BPSG with an atomic ratio B:P:Si = 3:2:14 (modeled as Si$_{28}$B$_6$P$_4$O$_{75}$), reaction P=O + H2 → P(H)-OH of one molecule with one P=O bond, at one 1.46 Å bond picked for a low transition state, with the attacked P bonded to O at 1.46, O at 1.55, O at 1.57 and O at 1.57 Å, and the double bond's O to 1 P | PBE0-D3(BJ) on r2SCAN+rVV10 geometries (remark: the glass is a bond-switching model; the highest of 2 saddles; a higher saddle may lie on the way) | calculated zone-center band gap of the transition-state supercell: 7.61 eV
amorphous SiO2 with 4.1 OH per nm², band of the umbrella of CH3 bonded to C (mixed with the wag of CH2 bonded to C and O; 2 modes per cell) at the reacting site after the step O-H* + SiMe3(OEt) → O-SiMe2(OEt)* + CH4, 1.5 nm² cell | r2SCAN+rVV10 (remark: such values missed their lab check in r2SCAN+rVV10; one small patch, and a learned potential made the glass; the product may have lower forms) | harmonic frequency ω of the band's lowest-frequency mode: 1384 1/cm | harmonic wavenumber of the highest mode in the band: 1402 1/cm
N on O's site near the interface of Al2O3 on GaN(0001), 1.8 Å into the amorphous Al2O3 from interface 2, the N face, (000-1), of GaN against Al2O3, at a site bonded to 3 Al | HSE06 (remark: one site in one model; a metastable level; includes a wider rearrangement of the stack; this method missed its lab check) | position of the vertical +2 → +1 level above the top of the valence band of GaN: 2.12 eV | structural relaxation energy after vertical charging, q = +2 to q = +1: 1.54 eV | offset ΔQ of the potential energy minima in the configuration coordinate diagram, +2/+1: 2.4 amu^½ Å
HZO [#7], (La$_{\mathrm{Zr}}$ + Al$_{\mathrm{Zr}}$) complex, polar orthorhombic phase, Hf and Zr in alternate (001) planes, charge -1, spin 1/2, about C1 symmetry, nucleus: O with 1 O at 2.09 Å, 2 Hf at 2.14 to 2.21 Å and 1 Zr at 2.15 Å, with the most spin | DD-PBE0 on HSE06 geometries (remark: this charge is never the stable one) | Fermi contact hyperfine coupling a$_{iso}$ of ¹⁷O: -79.6 MHz | axial component of the ¹⁷O hyperfine tensor, (A∥ − A$_{iso}$)/2: -80.7 MHz | ¹⁷O quadrupole coupling constant: -8.00 MHz | spin-up minus spin-down electron count in the atom's Voronoi cell: 0.502 electrons
aq. reaction producing SiF$_3$(OAsH$_2$) + H$_2$O from SiF$_3$(AsH$_2$) + H$_2$O$_2$, un-ionized molecules at 1 M in pure water, without explicit solvation | DLPNO-CCSD(T)/CBS//B3LYP-D4 plus ωB97M-V/SMD solvation (remark: checked against only a few measurements) | Gibbs free energy change for the reaction at 25 °C: -398.0 kJ/mol
gallium nitride, (V$_{\mathrm{Ga}}$ + Sc$_{\mathrm{Ga}}$) complex, charge -1, spin 1, about Cs symmetry, nucleus: Ga with 4 N at 1.85 to 1.98 Å, 3.31 Å from the atom with the most spin, mean of 2 alike | DD-PBE0 on HSE06 geometries | ⁶⁹Ga quadrupolar coupling constant C$_Q$: -24.7 MHz | spin-up minus spin-down electron count in the atom's Voronoi cell: -0.001 electrons
diamond-cubic Ge [Fd-3m], P on Ge's site next to a vacancy of Ge, net spin 0 μB at charge -1 and 1 μB at charge -2 | HSE06 (remark: the spin is unsure; other motions may carry the capture; depends on the cell's size; such barriers missed their lab check, and real ones can be far lower) | Marcus barrier for valence-band hole capture by the -2 charge state: 0.40 eV
a-SiO$_2$/a-InGaZnO$_4$ stack, In atom (bonded to 5 O at 2.04 to 2.37 Å; 2.9 Å from the defect's centre; 2.2 Å into the amorphous InGaZnO4 from the interface) at a Ga vacancy with added H (charge 0; 2.8 Å into the amorphous InGaZnO4 from the interface) in a stack | PBEsol ΔSCF on HSE06 geometries (remark: atoms' shifts narrowly missed their lab check; one small model of the interface; includes a wider rearrangement of the stack) | ΔE$_B$(In 3d) referenced to the average line position inside the a-InGaZnO$_4$ layer without the defect: 0.41 eV | In 3d binding energy shift due to initial-state effects, relative to the line averaged over the interior of the amorphous InGaZnO$_4$ before the defect is introduced: 0.40 eV | total minus initial-state In 3d BE shift, both measured from the mean line inside the amorphous InGaZnO$_4$ with the defect absent: 0.01 eV